RPBE//r2SCAN+rVV10 predicts that the reaction H2 → H* + H* (dissociative adsorption) on clean rhenium (0001) surface (A = 1.05 nm² per surface cell) (remark: not checked against measurements) has a binding energy before reaction (negative if bound) of -0.20 eV and an overall reaction energy, from the separated reactants to the product of -1.18 eV.
transition-state theory on r2SCAN+rVV10 gives the reaction Se-Se + HCl → Se-Cl + H-Se of one molecule with one Se-Se bond in As$_{2}$Se$_{3}$ in the amorphous state (one 2.33 Å bond taken as representative, with the attacked Se bonded to 1 Se and 1 As and the leaving Se bonded to 1 Se and 1 As at an angle of 108° to the bond) (remark: not checked against measurements; a learned potential made the glass; the highest of 2 saddles; a higher saddle may lie on the way; no tunnelling or back reaction) a log10(A/s⁻¹) at 900 °C (ZPE term included in A) of 12.6.
ωB97X-D3(BJ) gives the gas-phase ligand exchange Cu(Me-amd) + Al(CH3)3 → Cu(CH3) + Al(Me-amd)(CH3)2 (Me-amd: N,N'-dimethylacetamidinate) a ΔS$_{rxn}$ at 298 K and 1 bar of -29.0 J/(mol K).
r2SCAN+rVV10 predicts that a Pca2_1 ZrO$_{2}$ (011) slab in vacuum (8 cation layers) (bulk P along [001], H$_{2}$O surface density of 2 per 38 Å² on each of the two faces) (remark: this method missed its lab check; includes the effect of the field from its faces' net charge; the bare film is only metastable; it may have no barrier to the lower form; only metastable) has an energy of adsorption on the initially bare film, per H$_{2}$O (negative when energetically favoured) of -1.706 eV.